Simulation summary

1. one Ag adatom on free-standing monolayer h-BN with a four-atom hole (one N and its three neighbours) whose 6 rim atoms are replaced by O, at the transition state for crossing the sheet: r2SCAN+rVV10 energy cost of deforming the sheet 0.05 eV
2. La–Sc co-doped polar o-phase Hf0.5Zr0.5O2 (Pca2_1) with La on 3.12% and Sc on 3.12% of cation sites, compensated by vacancies on 1.56% of O sites, zero stress, single Hf15Zr15LaScO63 SQS, lowest-energy unconstrained switching path found, 32 f.u. reversed: HSE06 on r2SCAN+rVV10 geometries calculated band gap (at the transition state) 5.54 eV
3. aluminum nitride, missing N atom, charge +2, spin 1/2, about C3v symmetry, nucleus: Al with 4 N at 1.86 to 1.93 Å, 5.1 Å from the atom with the most spin, mean of 3 alike: r2SCAN on HSE06 geometries (remark: the isotropic part lacks core polarization) ²⁷Al isotropic hyperfine coupling constant 3.31 MHz, ²⁷Al dipolar hyperfine coupling b (A∥ = a_iso + 2b) 0.49 MHz
4. gas-phase dissociation HfCl3(OtBu) → HfCl3 + OtBu: ωB97M-V//ωB97X-D3(BJ) (remark: not checked against measurements) bond cleavage energy at 0 K 5.53 eV
5. CH3CH2CH2CH2 on Co/Si-terminated CoSi2(110): optB88-vdW//rev-vdW-DF2 (remark: the same calculation in rev-vdW-DF2 missed its lab check) reaction energy of formation from gaseous CH4 and gaseous H2 1.71 eV
6. α-quartz SiO2 (P3221), interstitial B, charge +2, spin 1/2, about C1 symmetry, nucleus: Si with 4 O at 1.58 to 1.77 Å, 2.86 Å from the atom with the most spin: DD-PBE0 on HSE06 geometries (remark: this charge is never the stable one) spin-up minus spin-down electron count in the atom's Voronoi cell 0.013 electrons
7. m-ZrO2(-111) fluorinated to 18.0 F per nm², ligand transfer F* + AlCl3 → Cl* + AlFCl2, which hands Cl to a top Zr atom (originally bonded to 5 F and 3 O), in-plane supercell area: 1.33 nm2: transition-state theory on rev-vdW-DF2//r2SCAN+rVV10 (remark: r2SCAN+rVV10 missed its lab check on barriers; a higher saddle may lie on the way; the products lie above the transition state; the starting site has a lower form; the surface is metastable, as it has a lower form) log10 of the reaction rate per free site (s⁻¹) from the gas at 1 Torr and 250 °C 3.3, log10 of the reaction rate per free site (s⁻¹) from the gas at 1 Torr and 350 °C 2.8, log10 k (k in s⁻¹) at 150 °C, starting from the adsorbed state 3.7, log10 k (k in s⁻¹) at 250 °C, starting from the adsorbed state 5.3, log10 k (k in s⁻¹) at 350 °C, starting from the adsorbed state 6.5
8. the gas-phase reaction Ti(N(CH3)2)3Cp → Ti(CH3NCH2)(N(CH3)2)Cp + HN(CH3)2: CCSD(T)//PBE0-D3(BJ) (remark: the same calculation in ωB97M-V missed its lab check on main-group barriers; the saddle lies below the separated products) activation enthalpy at 298 K (one step) 120.0 kJ mol⁻¹
9. Y in place of Hf paired with a vacancy of O at the 180° domain wall on (010) in polar orthorhombic (Pca21) HfO2, with the tetragonal pattern reversed and the polar layers in register, which is locally Pbca, charge +1, defect at (0, 0, 0) and (0.25, -0.25, 0.25) of the non-polar parent's cell, 3-fold O site, one defect per 53 Å² of wall: r2SCAN+rVV10 distance from Y to its nearest bonded neighbour at the lowest-energy domain-wall site 2.16 Å, net atomic charge of Y from Bader analysis, most stable site at the DW 2.24 e, smallest Y bond length, lower-energy domain 2.17 Å, net Bader charge of Y in the lower-energy domain 2.24 e
10. gas-phase dissociation InMe2(OH) → InMe(OH) + CH3: CCSD(T)//ωB97X-D3(BJ) (remark: not checked against measurements) bond cleavage energy at 0 K 2.65 eV
11. carbon (Fd-3m, cubic), substitutional F, charge state +1, free-carrier scattering neglected, defect concentration 1 × 10²⁰ cm⁻³: r2SCAN + T-matrix and Boltzmann transport (remark: this method missed its lab check on dopants that give free carriers) relative lowering of the 300 K lattice thermal conductivity 72 %, Δ(1/κ) at 300 K 1.1 m K/kW
12. Ru(0001)-(2×2) with 0.25 ML of O in hcp sites, surface Ru atom (bonded to 9 Ru, and to I of the adsorbate; 1.2 Å below the adsorbate-free surface's top heavy atom) beside intact adsorbed SiH2I2, adsorbate coverage of 0.99 per nm²: r2SCAN ΔSCF on r2SCAN+rVV10 geometries (remark: its lab check passed, but had no case like this; at best metastable, as a reacted form is lower) Ru 3d5/2 XPS peak position on a Fermi-referenced binding-energy scale calibrated with one measured line 279.59 eV, Ru 3d5/2 chemical shift referenced to the substrate's own Ru 3d5/2 line -0.40 eV, initial-state contribution to the substrate-referenced ruthenium 3d5/2 binding-energy shift -0.39 eV, ΔBE_final(Ru 3d5/2) vs. substrate peak -0.01 eV
13. Zn(C2H5)(acac) on Co(0001), acac: acetylacetonate: rev-vdW-DF2 (remark: a bond is so stretched that an adsorbate may be little more than its pieces; some starts fell apart, so it may be short-lived) minimum bond length from adsorbed-species zinc to surface cobalt 2.51 Å, minimum bond length from adsorbed-species carbon to surface cobalt 1.99 Å, minimum bond length from adsorbed-species oxygen to surface cobalt 1.98 Å, minimum bond length from adsorbed-species hydrogen to surface cobalt 1.80 Å, d(Zn–C) in the adsorbate 1.98 Å, longest C-C bond length in the adsorbate 1.53 Å
14. isolated system of two neutral bismuth atoms, lowest electronic state found, classical scattering by the repulsive part of the potential, Bi striking Bi at rest, by laboratory energy: scalar-relativistic r2SCAN (remark: not checked against measurements) nuclear stopping cross-section εn at an incident energy of 200 eV 658 eV Å², nuclear stopping cross-section εn at an incident energy of 600 eV 1320 eV Å², nuclear stopping cross-section εn at an incident energy of 2000 eV 2620 eV Å², nuclear stopping cross-section εn at an incident energy of 6000 eV 4480 eV Å²
15. a-InGaZnO (In:Ga:Zn = 4:2:3), O atom (bonded to 1 In, 1 Ga and 2 Zn; 3.18 Å from the defect) at interstitial H (charge +1; as a hydroxyl; nearest metals Zn at 2.4 Å, Zn at 2.5 Å, Ga at 2.6 Å, In at 2.7 Å and In at 2.8 Å): DFT-r2SCAN (remark: not checked against measurements; a learned potential made the glass; without the cell's charged background, about 0.2 eV higher per unit of positive charge; with the core hole its sign may differ) O 1s BE shift (initial state only) vs. mean O BE of the defect-free film 0.38 eV, O 1s BE shift (initial state only, same atom, defective minus pristine) 0.10 eV
16. the fifth intermediate in the aqueous cleavage of the Si-N bond of Si(NH2)2(OH)-NHSiH3 (a cluster model of silicon nitride) by H2SO4, 3 further explicit waters, etchant at 1 mol/L, its parts already together, associative path; at this point: adduct: B3LYP-D4/C-PCM Si-N bond distance (bond to the leaving group) 1.972 Å